When Mo3Ta3N4 in P4mm is calculated with r²SCAN, the calculated VBM–CBM gap is 0.00 eV.

We ran DFT-LDA on a neutral S-on-Zr antisite in Hf2ZrS6 in P-3m1 (36-atom cell) and found that its calculated widest band gap in the vicinity of the Fermi level is 0.722 eV and its calculated electronic gap between occupied and empty levels is 0.722 eV.

We ran PET-OMat-S (machine-learned potential) on the (110) surface of IrPt3 in P4/mmm (5.9 Å film) and found that its surface energy per unit area is 2.07 J/m^2.

We ran DFT-LDA on a lead-on-antimony substitution (PbSb) (site 2 of 2) in trigonal GeSb4Te7 (1-in-16 replacement) (remark: doubtful: it includes the strain energy of another functional's geometry) and found that its substitution energy is -0.36 eV.

When a neutral missing calcium atom (VCa) in scheelite WCaO4 (supercell size: 24 atoms) is calculated with GGA-PBE, the total spin moment ms of the cell is 2 μ_B and the highest spin moment of any atom is 0.114 μ_B.

We ran PET-MAD-S 1.6 (machine-learned potential) on CuSe(110) surface in F-43m (film 3.8 angstroms in thickness) and found that its surface energy per unit area is 0.46 J/m^2.

We ran PET-MAD-S 1.6 (machine-learned potential) on ordered In0.5Al0.5P in P3m1 and found that its atomic volume is 23.0 Å³/atom.

We ran DFT-LDA on InSc2YN4 in C2/m and found that its atomic volume is 12.1 Å³/atom.

When ordered InAs0.5Sb0.5(100) surface in Pmn2_1 (film 9.1 angstroms in thickness) is calculated with GGA-PBE, the ionisation energy is 4.74 eV.

We ran GGA-PBE on CoRhFe2(001) surface in Cmcm (film 4.1 angstroms in thickness) and found that its E_vac − EF is 4.68 eV.

When ordered Ga0.8Al0.2P0.4As0.6(11-20) surface in R3m (film 7.9 angstroms in thickness) is calculated with optB88-vdW, the ionisation energy is 5.33 eV.

We ran RPBE on KO4I in I4_1/a and found that its calculated widest band gap in the vicinity of the Fermi level is 2.734 eV and its calculated electronic gap between occupied and empty levels is 2.516 eV.

When an atomically thin sheet of Mo2WS6 in Cm (2-layer) is calculated with GGA-PBE (remark: doubtful), the ionisation energy is 5.40 eV.

We ran PBE+D3(BJ) on an atomically thin sheet of ordered WSe0.5Te1.5 in Pm (2-layer) and found that its mean nearest-neighbor separation is 2.672 Å, its z_max − z_min of the atomic positions is 10.98 Å and its mean interlayer distance is 6.929 Å.

When YCN in C2/m is calculated with r²SCAN, the minimum nearest-neighbour distance is 1.251 Å.

When the (11-20) surface of In5PAs4 in R3m (4.3 Å film) is calculated with GGA-PBE, the ionisation energy is 5.16 eV.